Calculations on monoclinic Al3Ir (P2/c, No. 13) with r²SCAN yield a resistivity at 300 K of 20.1 μΩ cm.
With GGA-PBEsol, we obtain for orthorhombic Ir2NbW (Pmmm, No. 47) a resistivity at 300 K of 9.8 μΩ cm.